DFT results

compound, space group, case, method, remark, result
Ga-Zn-O in the amorphous phase (Ga:Zn at. ratio 2:1), -, "O atom (bonded to 2 Ga and 2 Zn at 1.88 to 2.26 Å), quenched, defect-free, sample ID 4", HSE06 on r2SCAN geometries, such values missed their lab check; a learned potential made the glass, quadrupole coupling C_Q of ¹⁷O 2.03 MHz
clean (110) facet of NiAl, -, "ordered monolayer of the amine C4H11N (R-NH2 → RNH2*, R = butyl)", BEEF-vdW on rev-vdW-DF2 geometries, "not checked against measurements; a small difference, which magnifies errors", "reaction energy per added molecule (on going from 3.46 to 4.33 per nm², negative if favourable) -0.4 eV"
In-Zn-O in the amorphous phase (In:Zn at. ratio 1:3), -, "Zn atom (bonded to 4 O; 3.82 Å from the defect) at an O vacancy (charge 0; the missing O was bonded to 2 In and 2 Zn; nearest metals In at 1.5 Å, In at 2.0 Å, Zn at 2.5 Å, Zn at 2.9 Å and Zn at 3.0 Å)", HSE06 on r2SCAN geometries, such values missed their lab check; a learned potential made the glass; includes a lasting rearrangement of the glass, quadrupole coupling C_Q of ⁶⁷Zn 15.3 MHz
the gas-phase insertion WH2Cp2 + GeH2 → WH(GeH3)Cp2, -, -, r2SCAN-D4//ωB97X-D3(BJ), the same calculation in ωB97M-V missed its lab check on activation energies, "activation enthalpy at 298 K (from separated reactants, singlet path) -64.0 kJ/mol"
the third transition state in the aqueous cleavage of the Si-O bond of Si(OH)3-OSi(OH)2F (a cluster model of SiO2) by acid hydrolysis with H3O⁺, -, "3 further explicit waters, etchant at 1 mol/L, associative path; at this point: Si-O breaks and H transfer", B3LYP-D4/C-PCM, a structure keeps a stray imaginary mode, Si-O distance (bond to the leaving group) 2.016 Å; magnitude of the imaginary frequency 442 cm-1
monoclinic HfO2, "P21/c, no. 14", "Ca-H pair (Ca_Hf–H_i), μ_tot(q = -2) = 1 μB, μ_tot(q = -3) = 0 μB, q = -2 in a metastable atomic configuration", HSE06 + one-dimensional multiphonon theory, "one charge is never the lowest (negative U); the pair isn't bound at some charges; depends on where the coupling is taken; such values missed their lab check badly, and real capture can be far faster", direct multiphonon capture cross-section at 300 K (electron capture at charge -2) 8.5e-19 cm²; direct multiphonon capture cross-section at 150 K (electron capture at charge -2) 4.6e-20 cm²; direct multiphonon capture cross-section at 450 K (electron capture at charge -2) 3.2e-18 cm²; direct multiphonon capture coefficient at 300 K (electron capture at charge -2) 7.9e-12 cm³/s; activation energy of the capture cross-section near 300 K (electron capture at charge -2) 0.09 eV
reaction Ta((CH3)3CN)(N(CH3)2)2(NH2)* + H* → Ta((CH3)3CN)(N(CH3)2)(NH2)* + HN(CH3)2* on N-terminated ε-TaN(10-11), -, -, rev-vdW-DF2, this method missed its lab check, activation barrier from the separately adsorbed reactants 1.96 eV
2H-MoS2, -, "N-O pair (NS–OS), 2H polytype, at the measured lattice, charge -1, C3v symmetry, local vibrational mode: the 3rd highest of 3, shared by the defect's N and O", DFT (r2SCAN), -, harmonic wavenumber 532 cm-1; harmonic wavenumber (¹⁵N in place of ¹⁴N at the defect's N) 527 cm-1; harmonic wavenumber (¹⁸O in place of ¹⁶O at the defect's O) 519 cm-1